DFT results

(2̄11) twin plane in monoclinic HfO₂; r2SCAN; radius of the largest interstitial hole, to the nearest nucleus: 2.21 Å
amorphous SiO₂ surface with an OH density of 4.1 nm⁻², Si3H8 adsorbed, 1.45 nm² slab cell, gas phase at 10 Pa; transition-state theory on ωB97M-V//r²SCAN+rVV10 (remark: not checked against measurements; one patch of a glass that a learned potential made; the slab has a lower form); log10 of the equilibrium fractional coverage by the intact molecule, ignoring reactions (250 °C): -6.8
4-atom Rh cluster on the bare α-MoO₃(010) surface, unreacted with the surface; PBEsol (remark: the same calculation in r2SCAN+rVV10 missed its lab check; an atom lies within the surface); energy of the heaped or upright form less the flat-lying form: -0.12 eV
thermal ALD of Mo on Mo(110) using Mo(CO)₆ and H₂O, doses: 10 Pa for 2 s then 100 Pa for 10 s, with 5 s purges; a mean-field microkinetic model on RPBE//rev-vdW-DF2 (worse than guessing on published processes) (remark: this model missed its lab check; the model has no sink for the precursor's carbon, so any that stays limits growth; saturation is unsure, as dense layers rebuild the surface; unlimited, CVD-like growth from an endless supply of gas, with solid C favoured); net Mo growth per cycle (100 °C): 400 atoms/nm²; net Mo growth per cycle (200 °C): 77000 atoms/nm²; net Mo growth per cycle (300 °C): 110000 atoms/nm²
MoSi2 in I4/mmm, Ta migration by the interstitial mechanism; RPBE on r²SCAN geometries (remark: not checked against measurements); migration barrier (within the (001) plane): 1.59 eV; upper bound on the migration barrier (in all three dimensions): 3.31 eV; energy of the true interstitial above the lowest form, where it takes a host atom's site: 0.31 eV; migration barrier as a true interstitial, never resting on a host atom's site: 1.29 eV
ZnInGaO4 in R3m, Re on Ga's site; r2SCAN; distance from the Re atom to its nearest neighbour, O (charge +4): 1.79 Å; displacement of the Re atom from the lattice site (charge +4): 0.00 Å; distance from the Re atom to its nearest neighbour, O (charge +3): 1.78 Å; displacement of the Re atom from the lattice site (charge +3): 0.07 Å; distance from the Re atom to its nearest neighbour, O (charge +2): 1.87 Å; displacement of the Re atom from the lattice site (charge +2): 0.01 Å
3C-SiC in F-43m, Ag migration by the interstitial mechanism, path: the lowest for long-range travel, charge +1; r2SCAN (remark: a rival form or path lies close; not checked against measurements); migration volume (positive if pressure raises the barrier): 0.9 Å³; slope of the migration barrier with tensile biaxial strain in the (001) plane (minimum over orientations): -30 meV/%; slope of the migration barrier with tensile biaxial strain in the (001) plane (maximum over orientations): -11 meV/%; slope of the migration barrier with tensile strain under uniaxial stress along [110] (minimum over orientations): -147 meV/%; slope of the migration barrier with tensile strain under uniaxial stress along [110] (maximum over orientations): 116 meV/%
reaction ScOF(g) + e⁻ → ScO(g) + F⁻(g); PBE0-D3(BJ)//ωB97X-D3(BJ) (remark: not checked against measurements); thermochemical threshold energy at 0 K: 2.68 eV